r2SCAN run on V5Cr4Ir (No. 123) finished: magnetization M = 0.12 Bohr magnetons per atom
r2SCAN run on Hf6MnRh5 (Immm) finished: magnetization M = 0.00 Bohr magnetons per atom
r²SCAN+U run on Eu2Mo2O7 (No. 166) finished: magnetization M = 1.45 Bohr magnetons per atom
r²SCAN+U run on Mn5Ti3O16 (Cm) finished: magnetization M = 0.12 Bohr magnetons per atom
r²SCAN+rVV10 run on LaAmCl4 (C2/c) finished: magnetization M = 0.00 Bohr magnetons per atom
r²SCAN+U run on BaIn2UBr8 (P2/m) finished: magnetization M = 0.17 Bohr magnetons per atom
r2SCAN run on NaAgIrF6 (No. 163) finished: magnetization M = 0.11 Bohr magnetons per atom
r2SCAN run on Ta5W4Fe (P4/mmm) finished: magnetization M = 0.00 Bohr magnetons per atom
r²SCAN+rVV10 run on Rb2KEuCl6 (R-3m) finished: magnetization M = 0.60 Bohr magnetons per atom
r²SCAN+U+rVV10 run on Rb3AgMn2Br9 (No. 164) finished: magnetization M = 0.60 Bohr magnetons per atom
r2SCAN run on La6AgGa2 (No. 71) finished: magnetization M = 0.13 Bohr magnetons per atom
r²SCAN+U run on Mn9Fe4O24 (No. 8) finished: magnetization M = 0.46 Bohr magnetons per atom
r2SCAN run on CrRuGa (No. 107) finished: magnetization M = 0.00 Bohr magnetons per atom
r2SCAN run on UNi2Si2 (No. 139) finished: magnetization M = 0.00 Bohr magnetons per atom
r2SCAN run on Na2MgPuS4 (No. 10) finished: magnetization M = 0.00 Bohr magnetons per atom
r2SCAN run on Nb2RhPt9 (No. 123) finished: magnetization M = 0.00 Bohr magnetons per atom
r²SCAN+U+rVV10 run on WICl3 (No. 15) finished: magnetization M = 0.00 Bohr magnetons per atom
r2SCAN run on Ag6VF12 (No. 148) finished: magnetization M = 0.00 Bohr magnetons per atom
r²SCAN+rVV10 run on SrMnSb2 (P4/nmm) finished: magnetization M = 0.00 Bohr magnetons per atom
r2SCAN run on Y5Pd2Au (No. 140) finished: magnetization M = 0.08 Bohr magnetons per atom
r²SCAN+U+rVV10 run on CsTl2MnBr8 (No. 10) finished: magnetization M = 0.26 Bohr magnetons per atom
r2SCAN run on Fe2Ni3Pt2 (No. 12) finished: magnetization M = 1.31 Bohr magnetons per atom
r²SCAN+U run on Co2MnFe3(PO4)6 (No. 146) finished: magnetization M = 0.14 Bohr magnetons per atom
r2SCAN run on ScMnRu2 (No. 123) finished: magnetization M = 0.74 Bohr magnetons per atom